Formula	Symmetry	Case	Theory	Result
copper	No. 225	In_Cu–Rh_Cu defect pair, 108-site supercell, 3.55 Å apart, on lattice sites 3.57 Å apart, sharing 4 host neighbours	r2SCAN	change in the relaxation volume on pairing 0.2 Å³; largest displacement of a host atom 0.10 Å; Bader charge of In 0.45 e; shortest In-Cu distance 2.61 Å; displacement of In off the lattice site 0.02 Å; Bader charge of Rh -0.43 e
aluminium	No. 225	Mn_Al-H_i pair, 108-site supercell, 4.36 Å apart, sharing 1 host neighbour, H beside 4 Al	r2SCAN	change in the relaxation volume on pairing -0.1 Å³; largest displacement of a host atom 0.16 Å; Bader charge of Mn -0.36 e; shortest Mn-Al distance 2.71 Å; displacement of Mn off the lattice site 0.03 Å; Bader charge of H -1.16 e